Simulation summary

formula	system	theory	remark	atomic s spin population ρs in the PAW sphere [electrons]	α minus β p-electron population in the atom's PAW sphere [electrons]
a-InGaZnO₄ (low density, 5.53 g/cc)	O atom (neighbours In at 2.05 Å (which has 5 O), In at 2.05 Å (4 O), In at 2.19 Å (6 O); 3.08 Å from the defect) at an O vacancy with one H 2.4 Å away (charge 0; as H on metal; the missing O was bonded to 2 In and 1 Zn; the metals nearest to the vacant site are In at 1.9 Å, In at 2.3 Å, Zn at 2.4 Å, In at 3.2 Å and Zn at 3.3 Å)	r2SCAN	a learned potential made the glass; this form is never the stable one in HSE06	0.004	0.082